First-principles data

| Crystal | Symmetry | Case | Functional | Result |
|---|---|---|---|---|
| NaCuMgTe₂ | P2/m | - | r2SCAN+rVV10 | formation energy -0.75 eV/atom |
| AgHgBr3 | Cmc21 | - | optB86b-vdW | cell volume per atom 29.5 Å^3/atom |
| NbGaSi | Fdd2 | - | DFT-r2SCAN | bulk elastic modulus 159 GPa |
| VAsO₄ | Pbcn | - | DD-r2SCANH with spin-orbit coupling | calculated Eg 4.65 eV |
| ruthenium(IV) oxide | P4₂/mnm | face: (0 0 1) | DFT-PBEsol | contribution of {001} to the surface area of the equilibrium crystal shape (ECS) 0.0 % |
| Sb₂SiTe₄ | R3̄m | Hᵢ | the study of a defect (r2SCAN+rVV10, against HSE06's band edges) | mid-gap defect formation energy in the most favourable chemical-potential limit 1.22 eV |
| Pd6Au5Bi | Immm | (123) surface | RPBE | DFT-RPBE adsorption energy E_ads of H -0.18 eV |
| Sr₄Zr₃TiO₁₂ | P1̄ | - | DFT-HSE06 | calculated Eg 4.26 eV |